Calculated properties

With r2SCAN+rVV10, we obtain for InNa5Te3 (P21/c, No. 14) a net magnetization of 0.00 μB/atom.
With DFT-r2SCAN, we obtain for Ba4GeO3 (Cmcm) a net magnetization of 0.00 μB/atom.
Calculations on Ba2F3LuO2S4Si2 (P4/mmm, No. 123) with DFT-r2SCAN yield a net magnetization of 0.00 μB/atom.
Calculations on HfTiO4 (C2/c) with DFT-r2SCAN yield a net magnetization of 0.00 μB/atom.
With DFT-r2SCAN, we obtain for titanium diboride (TiB2) (C2/m, No. 12) a net magnetization of 0.00 μB/atom.
Calculations on Gd3O(CO3)3(OH) (C2, No. 5) with DFT-r2SCAN (remark: the magnetic order is undecided) yield a net magnetization of 0.00 μB/atom.
With DFT-r2SCAN, we obtain for N9Nb2Ti7 (Fm-3m, No. 225) a net magnetization of 0.00 μB/atom.
Calculations on TiV4W8Hg2 (P21/c) with DFT-r2SCAN yield a net magnetization of 0.00 μB/atom.